Calculated properties

alpha-MnNaO<sub>2</sub>, T/K = 600
functional: r2SCAN+U
frequency below which heat is carried in 100 nm grains (50%): 178 cm-1
frequency below which heat is carried in 100 nm grains (90%): 482 cm-1